Computed values

A lattice C atom given an initial recoil energy in SiC (P6_3mc, no. 186) (4H polytype, PKA on one of the inequivalent sites with 4 Si nearest neighbors, 192-atom supercell at 0 K, recoil along [0.45 0.55 -1 0.12], 26° from the direction to a bonded neighbor, impact parameter 0.8 Å with the C atom 3.0 Å ahead) was studied in r²SCAN molecular dynamics (remark: not checked against measurements; from the kinematics of one head-on collision with a free atom), where its minimum incident Xe ion energy to transfer the threshold displacement energy (any surviving defect) equals 160 eV and its electron beam energy threshold for any lasting displacement damage equals 221 keV.